Computed values

compound  symmetry  system  theory  remark  strain enthalpy (at 22.5% tensile strain) [meV/atom]  strain enthalpy (at 25% tensile strain) [meV/atom]  strain enthalpy (at 27.5% tensile strain) [meV/atom]  strain enthalpy (at 30% tensile strain) [meV/atom]  strain enthalpy (at 32.5% tensile strain) [meV/atom]  strain enthalpy (at 35% tensile strain) [meV/atom]
InAs  F-43m  under a constant hydrostatic pressure of 4 GPa, in tension along [100], other stresses relaxed, stress and strain counted from the hydrostatic state  r2SCAN  past the first instability in r2SCAN  248.0  304.1  362.6  422.3  481.4  536.4